According to PBE, Y3SbAs2 in Immm has an As–neighbour distance averaged over the 6 closest atoms of 2.948 Å.
At the PBEsol level, ordered TaAs₀.₇₅P₀.₂₅ in C2 shows an As–neighbour distance averaged over the 6 closest atoms of 2.592 Å and a P–neighbour distance averaged over the 6 closest atoms of 2.560 Å.
According to PBEsol, ordered VAs₀.₅P₀.₅ in Amm2 has an As–neighbour distance averaged over the 6 closest atoms of 2.463 Å.
At the PBE level, Sr₂Pb₂BiAs₂Cl₃ in Cm shows an As–neighbour distance averaged over the 6 closest atoms of 3.066 Å and a Bi–neighbour distance averaged over the 6 closest atoms of 3.335 Å.